Computed values

Within LAK on r²SCAN geometries, a Zn atom (bonded to 4 O; 3.50 Å from the defect) (the higher in coupling of 2 such) at an O vacancy with one H 3.8 Å away (charge -1; as H on metal; the missing O was bonded to 3 Ga; the metals nearest to the vacant site are Ga at 1.4 Å, In at 2.1 Å, Zn at 2.4 Å, Ga at 3.3 Å and Ga at 3.4 Å) in amorphous In-Ga-Zn-O (In:Ga:Zn = 1:3:2) (remark: such values missed their lab check; a learned potential made the glass; metals trap two of the electrons, and in HSE06 such forms are almost never as stable as charge +1; the sign means little, as η is near 1) is found to have a ⁶⁷Zn quadrupolar coupling constant C_Q of 30.0 MHz.
The C_O-Mg_Si complex in quartz (SiO2) (P3_221) (in its lowest form at each charge) was studied in HSE06 (remark: depends on the cell's size; the spin is unsure; not checked against measurements), where its transition level ε(0/+1) measured from the VBM equals 4.24 eV, its pressure coefficient of ε(+1/0) − E_V equals 198 meV/GPa and its pressure coefficient of E_C − ε(+1/0) equals -93 meV/GPa.